First-principles data

Compound	Space group	System	Theory	Result
trigonal TlMoO<sub>4</sub>	P-3m1, No. 164	-	PBEsol	density 5.32 g/cm³; energy above competing phases 30 meV/atom
orthorhombic BeGeN<sub>2</sub>	Pna2<sub>1</sub>, No. 33	temperature: 300, mass of: Be, mass: 65.4	Boltzmann equation in r²SCAN, with Be's mass set to 65.4	share of the lattice thermal conductivity that is tunnelling between modes at 300 K by the Boltzmann equation in r2SCAN, with one element's mass changed 0.39 %; share of the heat-carrying phonons' scattering that is by four-phonon collisions at 300 K by the Boltzmann equation in r2SCAN, with one element's mass changed 2.3 %; free path beyond which half of the heat is carried at 300 K by the Boltzmann equation in r2SCAN, with one element's mass changed 179.5 nm; lattice thermal conductivity along a at 300 K by the Boltzmann equation in r2SCAN, with one element's mass changed 54.45 W/(m K); lattice thermal conductivity along b at 300 K by the Boltzmann equation in r2SCAN, with one element's mass changed 57.94 W/(m K); lattice thermal conductivity along c at 300 K by the Boltzmann equation in r2SCAN, with one element's mass changed 57.65 W/(m K)
monoclinic C<sub>2</sub>H<sub>4</sub>B<sub>7</sub>N<sub>7</sub>	Pm, No. 6	-	r²SCAN+rVV10	volume 8 Å³/atom
rhombohedral CsPrS<sub>2</sub>	R-3m, No. 166	-	r²SCAN+rVV10	volume 31 Å³/atom